Simulation summary

CCSD(T)//ωB97X-D3(BJ) gives the gas-phase abstraction reaction of H atoms with IrCl(CO)3 to give Ir(CO)3 and HCl (remark: the same calculation in ωB97M-V missed its lab check on transition metals' reaction enthalpies; strong spin-orbit coupling is left out) a ΔH of reaction at 298 K of -39.8 kJ mol⁻¹. rev-vdW-DF2 predicts that subsurface interstitial H under the Co/Si-terminated CoSi(100) surface (the most weakly bound atom of an adsorbed layer of 10.3 H atoms/nm² (8 per cell), with the others left on the surface, most stable site up to 2.15 Å deep) (remark: metastable, as a structure with two adatoms bonded lies lower) has a vertical position of H above the clean surface's outermost atoms of -1.24 Å, a H–Co nearest-neighbour distance of 1.60 Å, a shortest distance from this hydrogen atom to another hydrogen atom of the layer of 2.68 Å and a H Bader charge of -0.23 e. HSE06 (partly with r2SCAN force constants) + T-matrix and Boltzmann transport gives a niobium-on-indium substitution (Nb_In) in indium phosphide (InP) (charge state +2, free-carrier scattering neglected) (remark: the same calculation in r2SCAN missed its lab check on dopants that give free carriers; the defect's scattering is probably a little low; from a small supercell, whose images affect the defect strongly) a phonon thermal conductivity at 300 K and a defect density of 1 × 10¹⁷ cm⁻³ of 71.5 W m⁻¹ K⁻¹, a phonon heat conductivity for 1 × 10¹⁸ defects per cubic centimetre at 300 K of 69.2 W m⁻¹ K⁻¹, a κL at 300 K with 1 × 10¹⁹ defects/cm³ of 54.5 W m⁻¹ K⁻¹, a κph (T = 300 K, N_def = 1 × 10²⁰ cm⁻³) of 25.6 W m⁻¹ K⁻¹ and a lattice thermal conductivity κL (300 K, 1e21 defects/cm³) of 10.5 W m⁻¹ K⁻¹. HSE06 (relaxed in HSE06) gives O-vacancy defect in low-density a-InGaZnO4 (5.53 g cm⁻³) (EF at CBM, ½O2 as reference state, 168-atom structure no. 7) (remark: a learned potential made the glass; not checked against measurements) a formation energy of the most stable site plus percolation barrier for migration, charge +2 of 4.08 eV. ωB97M-V//ωB97X-D3(BJ) gives the gas-phase dissociation Ir(MeCp)(C4H6)⁻ (rearranged) → Ir(MeCp)⁻ + 1,3-C4H6 (ligand: butadiene) (remark: not checked against measurements; the ion is at best metastable) a 0 K dissociation energy of 2.91 eV. LDA predicts that polar orthorhombic (Pca21) Hf0.5Zr0.5O2 with Y on 6.25% of the cation sites and compensating vacancies on 1.56% of the O sites ((111) film at -2% biaxial strain, one quasi-random Hf15Zr15Y2O63 cell, single domain, axis 1 the long one and 3 along the polarization as counted from fluorite) (remark: not checked against measurements) has a C11 of 427 GPa, a C22 of 405 GPa, a C33 of 386 GPa, a C23 of 144 GPa, a C13 of 158 GPa and a C12 of 194 GPa. ωB97X-D3(BJ) predicts that gaseous Nb(NtBu)(OH)⁺ (doublet, cation of: (tert-butylimido)(hydroxo)niobium) has a distance between Nb and N of 1.701 Å, a distance between Nb and O of 1.840 Å and a ∠N–Nb–O of 106 degrees. rev-vdW-DF2 on r2SCAN+rVV10 geometries predicts that one Xe atom in p-OSG (SiCOH) with 2 CH3 per 3 Si (cell composition Si27C18O45H54) (deepest energy well in a single cell, centered 2.48 Å from the closest atom of the undisturbed matrix, with a closest contact of 3.18 Å between Xe and H) (remark: not checked against measurements; the glass is a bond-switching model) has a solution energy (relative to the free gas, negative if bound) of -0.26 eV. transition-state theory on optB88-vdW//r2SCAN+rVV10 gives MoO2Cl2 adsorbed on a full inhibitor layer of 1,3-dimethylimidazol-2-ylidene (bound by IMe → C5H7N2* + ½ H2; 2.6 per nm²), less one molecule per cell, on clean Mo(110) surface (1.54 nm² surface unit cell, gas-phase pressure of 10 Pa) (remark: not checked against measurements; its electronic state is in doubt; with estimated vibrations) a lg θeq for molecular adsorption at 400 °C, with no reactions considered of 0.0. r2SCAN+rVV10//rev-vdW-DF2 gives IrI(ads) on IrAl(110) with Al/Ir termination (remark: the same calculation in rev-vdW-DF2 missed its lab check) an E_form (ref. Ir(s), HI(g), H2(g)) of -0.31 eV. ωB97M-V//ωB97X-D3(BJ) gives the gas-phase ion-pair formation e⁻ + InH2(OiPr) → InH(OiPr)⁺ + H⁻ + e⁻ (remark: not checked against measurements) a thermodynamic threshold (T = 0 K) of 8.90 eV. ωB97M-V//ωB97X-D3(BJ) gives the gas-phase dissociation SiCl3(Me-amd) → SiCl2(Me-amd) + Cl (Me-amd: N,N'-dimethylacetamidinato) (remark: not checked against measurements) a bond strength (BDE, 0 K) of 4.70 eV. r2SCAN+rVV10 predicts that the reaction O-HfI3* + H2O + H2O → O-HfI2(OH)* + HI + H2O (co-reactant's ligand exchange; following O-H* + HfI4 → O-HfI3* + HI; the grafted Hf is bonded to one O and one OH of the surface) on OH-terminated α-cristobalite SiO2(101), 4.9 single SiOH/nm² (1.63 nm² simulation cell) (remark: the saddle covers only part of the step; the saddle may be that of another motion) has a lower limit of the transition-state imaginary frequency of 29 cm-1. r2SCAN+rVV10//rev-vdW-DF2 predicts that Ni(acac)2 adsorbed on Ni/Si-terminated NiSi(111) precovered with 2.6 H per nm² (1.54 nm² cell, acac: acetylacetonate) (remark: the same calculation in rev-vdW-DF2 missed its lab check on clean surfaces) has a chemisorption or physisorption energy (negative if bound) of -2.53 eV. r2SCAN with HSE06 band edges predicts that a phosphorus-on-lead substitution (P_Pb) in tetragonal lead titanate (remark: a further charge may be stable; this method missed its lab check) has a highest stable charge state of 3 e and a q_min (lowest stable charge state) of 0.00 e. a mean-field microkinetic model on RPBE//rev-vdW-DF2 (worse than guessing on published processes) gives thermal ALD of Ru on Ru(0001) using Ru(tmm)(CO)3 and O3 (doses: 10 Pa for 2 s then 100 Pa for 10 s, with 5 s purges, tmm: trimethylenemethane) (remark: this model missed its lab check; the model has no sink for the precursor's carbon, so any that stays limits growth) a minimum temperature of the ALD window, scanned from 50 to 400 °C of 125 °C. PBE0-D3(BJ)//ωB97X-D3(BJ) predicts that the gas-phase dissociative ionization e⁻ + TiCl(OMe)2 → Ti(OMe)2 + Cl⁺ + 2 e⁻ (remark: not checked against measurements) has a thermodynamic threshold (T = 0 K) of 17.84 eV. PBE0-D3(BJ)//ωB97X-D3(BJ) gives dissociative ionization of gas-phase NiFCl by electron impact to give NiCl⁺ + F + 2e⁻ (remark: not checked against measurements) a thermodynamic threshold (T = 0 K) of 13.73 eV. r²SCAN predicts that wurtzite GaN with Mg on 8.33% of the cation sites and Zr on 8.33% of the cation sites ((0001) film at +2% biaxial strain, one quasi-random Ga40Mg4Zr4N48 cell, single domain) (remark: not checked against measurements) has a C11 of 289 GPa, a C12 of 106 GPa, a C13 of 95 GPa, a C33 of 283 GPa and a C44 of 90 GPa. r2SCAN ΔSCF gives an In atom (with a share of the trapped electrons; neighbours O at 2.13, 2.18 and 2.21 Å; nearest metal In at 2.74 Å; 2.69 Å from the defect) at interstitial H (charge -1; as a hydroxyl; nearest metals Ga at 2.5 Å, In at 2.6 Å, In at 2.7 Å, Ga at 2.8 Å and In at 3.1 Å) in amorphous In-Ga-Zn oxide (In:Ga:Zn = 4:1:1) (remark: not checked against measurements; a learned potential made the glass; metals trap two of the electrons, and in HSE06 such forms are almost never as stable as charge +1; includes a lasting rearrangement of the glass; without the cell's charged background, about 0.2 eV higher per unit of positive charge) an EB(In 3d) − ⟨EB(In 3d, defect-free film)⟩ of -0.08 eV. ωB97M-V//ωB97X-D3(BJ) predicts that the gas-phase dissociation SnCpMe3⁺ → SnMe3 + Cp⁺ (remark: not checked against measurements) has a 0 K dissociation energy of 3.32 eV. ωB97X-D3(BJ) gives gaseous AlH3(PMe3)⁻ (doublet, in loosely held pieces, anion of: trihydrido(trimethylphosphine)aluminium) (remark: the ion is at best metastable) a net atomic charge of aluminum in the Hirshfeld scheme of -0.19 e and an Al Hirshfeld spin population of 0.84. ωB97M-V//r2SCAN+rVV10 gives the reaction Ga(CH3)3(g) → Ga(CH3)2* + CH3* (dissociative adsorption; Ga(CH3)2 goes to the As atom and CH3 to the Al atom) at two bonded surface atoms (bare Al and bare As) on adsorbate-free AlAs(110) (1.36 nm² simulation cell) (remark: not checked against measurements) an overall reaction energy, from the separated reactants to the product of -1.76 eV. r²SCAN gives a peroxide-type STH defect (q = +2) in a-InGaZnO (In/Ga/Zn = 4/2/3) (charge +2, as a peroxide ion, with O bonded to Zn at 1.96 Å, In at 2.17 Å, and O bonded to Ga at 1.91 Å, Zn at 2.08 Å) (remark: a learned potential made the glass; the holes would rather be in the valence band) an O–O bond length of 1.486 Å, a wavenumber of the highest harmonic normal mode of the defect in a frozen host of 871 cm-1 and a mean atoms-in-molecules (AIM) charge of that oxygen of -0.71 e.